Crystal & System & Functional & Remark & Initial-state O 1s binding-energy shift (relative to its element's mean in the defect-free film) [eV] & Initial-state O 1s binding-energy shift (relative to the same atom without the defect) [eV] \\
\hline
amorphous indium gallium zinc oxide with an atomic ratio of In:Ga:Zn = 2:3:1 & O atom (bonded to 1 In, 2 Ga and 1 Zn; 2.79 Å from the defect) at interstitial H (charge -1; as H on metal; nearest metals Ga at 1.7 Å, In at 1.9 Å, Ga at 2.8 Å, Ga at 3.0 Å and Ga at 3.0 Å) & DFT (r2SCAN) & not checked against measurements; a learned potential made the glass; usually not the lowest form at this charge; without the cell's charged background, about 0.2 eV higher per unit of positive charge; with the core hole its sign may differ & 0.31 & 0.21 \\
amorphous indium gallium zinc oxide with an atomic ratio of In:Ga:Zn = 1:3:2 & O atom (bonded to 1 In, 1 Ga and 1 Zn; 3.47 Å from the defect) at an O vacancy with one H 2.5 Å away (charge -1; as H on metal; the missing O was bonded to 2 In, 1 Ga and 1 Zn; the metals nearest to the vacant site are In at 1.8 Å, In at 1.9 Å, Ga at 2.3 Å, Zn at 2.5 Å and Zn at 3.7 Å) & DFT (r2SCAN) & not checked against measurements; a learned potential made the glass; metals trap two of the electrons, and in HSE06 such forms are almost never as stable as charge +1; without the cell's charged background, about 0.2 eV higher per unit of positive charge; with the core hole its sign may differ & -0.58 & -0.33 \\
amorphous In-Zn mixed oxide with a molar In-to-Zn ratio of 5:1 & O atom (bonded to 4 In; 2.43 Å from the defect) at an O vacancy (charge +2; the missing O was bonded to 4 In; nearest metals In at 2.0 Å, In at 2.5 Å, In at 2.9 Å, In at 3.0 Å and Zn at 3.2 Å) & DFT (r2SCAN) & not checked against measurements; a learned potential made the glass; includes a lasting rearrangement of the glass; without the cell's charged background, about 0.2 eV higher per unit of positive charge; with the core hole its sign may differ & -0.16 & -0.04 \\
amorphous indium gallium zinc oxide with an atomic ratio of In:Ga:Zn = 1:2:1 & O atom (bonded to 1 In and 2 Ga; 3.90 Å from the defect) at interstitial H (charge +1; as a hydroxyl; nearest metals Ga at 2.5 Å, Zn at 2.5 Å, Zn at 2.6 Å, In at 2.8 Å and Ga at 3.0 Å) & DFT (r2SCAN) & not checked against measurements; a learned potential made the glass; without the cell's charged background, about 0.2 eV higher per unit of positive charge; with the core hole its sign may differ & -0.21 & -0.01 \\
a-InGaZnO$_{4}$ cooled at a rate of 270 × 10¹² K/s & O atom (bonded to 1 In and 3 Ga; 2.51 Å from the defect) at an O vacancy with one H 2.7 Å away (charge -1; as H on metal; the missing O was bonded to 1 In, 1 Ga and 1 Zn; the metals nearest to the vacant site are In at 1.3 Å, Ga at 1.6 Å, Zn at 2.7 Å, In at 3.1 Å and Ga at 3.4 Å) & DFT (r2SCAN) & not checked against measurements; a learned potential made the glass; metals trap two of the electrons, and in HSE06 such forms are almost never as stable as charge +1; without the cell's charged background, about 0.2 eV higher per unit of positive charge; with the core hole its sign may differ & 0.65 & -0.21 \\
amorphous Ga2O3 & O atom (bonded to 3 Ga; 3.37 Å from the defect) at interstitial H (charge -1; as a hydroxyl; nearest metals Ga at 2.5 Å, Ga at 2.5 Å, Ga at 2.8 Å, Ga at 2.9 Å and Ga at 3.1 Å) & DFT (r2SCAN) & not checked against measurements; a learned potential made the glass; metals trap two of the electrons; without the cell's charged background, about 0.2 eV higher per unit of positive charge; with the core hole its sign may differ & -0.55 & -0.10 \\
amorphous Ga-Zn mixed oxide with a molar Ga-to-Zn ratio of 1:5 & O atom (bonded to 4 Zn; 2.94 Å from the defect) at an O vacancy holding one H (charge -1; as H on metal; the missing O was bonded to 4 Zn; nearest metals Zn at 1.6 Å, Zn at 1.8 Å, Zn at 2.1 Å, Zn at 2.3 Å and Zn at 3.1 Å) & DFT (r2SCAN) & not checked against measurements; a learned potential made the glass; it may ionize in a larger cell; metals trap two of the electrons, and in HSE06 such forms are almost never as stable as charge +1; without the cell's charged background, about 0.2 eV higher per unit of positive charge; with the core hole its sign may differ & -0.34 & -0.37 \\
amorphous In-Ga mixed oxide with a molar In-to-Ga ratio of 2:1 & O atom (bonded to 2 In and 1 Ga; 2.64 Å from the defect) at an O vacancy (charge +2; the missing O was bonded to 2 In and 2 Ga; nearest metals Ga at 2.3 Å, Ga at 2.3 Å, In at 2.4 Å, In at 2.4 Å and In at 3.6 Å) & DFT (r2SCAN) & not checked against measurements; a learned potential made the glass; without the cell's charged background, about 0.2 eV higher per unit of positive charge; with the core hole its sign may differ & 0.86 & 0.64 \\
amorphous indium gallium zinc oxide with an atomic ratio of In:Ga:Zn = 3:2:1 & O atom (bonded to 3 In and 1 Ga; 2.50 Å from the defect) at an O vacancy holding one H (charge -1; as H on metal; the missing O was bonded to 2 In and 1 Ga; nearest metals Ga at 1.9 Å, In at 2.3 Å, In at 2.3 Å, In at 3.3 Å and In at 3.5 Å) & DFT (r2SCAN) & not checked against measurements; a learned potential made the glass; it may ionize in a larger cell; metals trap two of the electrons, and in HSE06 such forms are almost never as stable as charge +1; without the cell's charged background, about 0.2 eV higher per unit of positive charge; with the core hole its sign may differ & -0.24 & 0.39 \\
amorphous In-Ga oxide (In:Ga = 1:2) & O atom (bonded to 2 In and 1 Ga; to 2 In and 2 Ga without the defect; 3.32 Å from the defect) at an O vacancy (charge +2; the missing O was bonded to 1 In and 2 Ga; nearest metals Ga at 2.1 Å, Ga at 2.2 Å, In at 2.9 Å, In at 3.3 Å and Ga at 3.4 Å) & DFT (r2SCAN) & not checked against measurements; a learned potential made the glass; without the cell's charged background, about 0.2 eV higher per unit of positive charge; with the core hole its sign may differ & -0.04 & -0.17 \\
amorphous In-Zn mixed oxide with a molar In-to-Zn ratio of 1:2 & O atom (bonded to 2 In and 1 Zn; 3.24 Å from the defect) at an O vacancy (charge +2; the missing O was bonded to 2 In and 2 Zn; nearest metals Zn at 1.9 Å, In at 1.9 Å, Zn at 2.0 Å, In at 2.5 Å and Zn at 3.0 Å) & DFT (r2SCAN) & not checked against measurements; a learned potential made the glass; without the cell's charged background, about 0.2 eV higher per unit of positive charge; with the core hole its sign may differ & 0.13 & 0.22 \\
amorphous Ga-Zn mixed oxide with a molar Ga-to-Zn ratio of 1:1 & O atom (bonded to 2 Ga and 2 Zn; 3.87 Å from the defect) at an O vacancy holding two H (charge +2; as one H on metal and a hydroxyl; the missing O was bonded to 2 Ga and 1 Zn; nearest metals Ga at 1.7 Å, Ga at 1.9 Å, Zn at 2.3 Å, Zn at 2.7 Å and Ga at 3.4 Å) & DFT (r2SCAN) & not checked against measurements; a learned potential made the glass; without the cell's charged background, about 0.2 eV higher per unit of positive charge; with the core hole its sign may differ & 0.40 & -0.06 \\